First-principles data

* Te5Se3O18 (space group R3, #146): HSE06+D3(BJ) (remark: doubtful: it includes the strain energy of another functional's geometry) Te4O9–Se4O9 mixing energy (R-3 endmembers as reference) -29.70 meV atom⁻¹
* Te3Se5O18 (space group R3, #146): PBE0 (remark: doubtful: it includes the strain energy of another functional's geometry) Te4O9–Se4O9 mixing energy (R-3 endmembers as reference) 51.40 meV atom⁻¹